First-principles data

formula, symmetry, system, theory, remark, result
HfO4Si, I41/amd, "B(Si), charge +1, spin 1, about C2v symmetry, nucleus: Si with 4 O at 1.62 to 1.63 Å, 3.53 Å from the atom with the most spin, mean of 2 alike", DD-PBE0 on HSE06 geometries, "a lower, rearranged state exists; the isotropic part lacks core polarization", ²⁹Si isotropic hf coupling (Axx + Ayy + Azz)/3 0.62 MHz; axial spin-dipolar term b of the ²⁹Si A-tensor (A∥ = a_iso + 2b) -0.27 MHz
Li, Fm-3m, -, r²SCAN + Boltzmann transport with electron-phonon scattering, -, "resistivity due to electron-phonon scattering at 295 K 8.76 μΩ-cm; carrier mean free path of the electrons at 295 K, as the ρλ product over the electron-phonon resistivity 11.0 nm"
gaseous IrCl3⁻, -, "doublet, anion of: iridium trichloride", ωB97X-D3(BJ), a ground state's spin is unsure, "harmonic vibrational wavenumber (mode 1 of 6, in increasing order) 66 cm^-1; harmonic vibrational wavenumber (mode 2 of 6, in increasing order) 100 cm^-1; harmonic vibrational wavenumber (mode 3 of 6, in increasing order) 129 cm^-1; harmonic vibrational wavenumber (mode 4 of 6, in increasing order) 343 cm^-1; harmonic vibrational wavenumber (mode 5 of 6, in increasing order) 345 cm^-1; harmonic vibrational wavenumber (mode 6 of 6, in increasing order) 390 cm^-1"
GaN with SiO2 films on its polar faces, -, O atom (bonded to 1 Si at 1.56 Å and 1 Ga at 1.78 Å with an angle of 143°; 5.1 Å from the defect's centre; 1.7 Å into the amorphous SiO2 from the interface at the N face (000-1) of GaN) at interstitial H (charge -1; 3.7 Å into the amorphous SiO2 from the interface at the N face (000-1) of GaN) in a stack, PBEsol ΔSCF on HSE06 geometries, atoms' shifts narrowly missed their lab check; one small model of the interface, "O 1s core-level shift relative to the same atom in the defect-free structure -0.33 eV; O 1s core-level shift in the initial-state approximation, with respect to the same atom in the absence of the defect -0.35 eV; final-state (screening) contribution to the O 1s binding energy shift relative to the same atom in the defect-free structure 0.02 eV"
HfO2, Pca21, W on Hf's site, r2SCAN, -, "nearest-neighbour W–O distance, charge state 0 2.05 Å; W off-site displacement, q = 0 0.05 Å; nearest-neighbour W–O distance, charge state -1 2.09 Å; W off-site displacement, q = -1 0.30 Å; nearest-neighbour W–O distance, charge state -2 2.09 Å; W off-site displacement, q = -2 0.53 Å"
CH3NCH2 adsorbed on Si-terminated NbSi2(10-12), -, -, rev-vdW-DF2, -, "shortest C-Si distance (adsorbate C, surface Si) 1.92 Å; shortest N-Si distance (adsorbate N, surface Si) 1.90 Å; shortest N-Nb distance (adsorbate N, surface Nb) 2.29 Å; largest C-H bond length inside the adsorbate 1.11 Å; C–N bond length in the adsorbate 1.48 Å"
"polar orthorhombic (Pca21) Hf0.5Zr0.5O2 with La on 6.25% of the cation sites, Ti on 3.12% of the cation sites and compensating vacancies on 1.56% of the O sites", -, "stress-free, one quasi-random Zr15Hf14La2TiO63 cell, single domain, axis 1 the long one and 3 along the polarization as counted from fluorite", r²SCAN+rVV10, -, "clamped-ion contribution to the piezoelectric constant e33 0.60 C/m²; internal-strain part of the piezoelectric stress constant e33 -2.23 C/m²; elastic stiffness coefficient C33, clamped-ion contribution 422 GPa"
the gas-phase dissociative electron attachment e⁻ + MgO → Mg + O⁻, -, -, PBE0-D3(BJ)//ωB97X-D3(BJ), not checked against measurements, thermodynamic threshold energy at 0 K 0.93 eV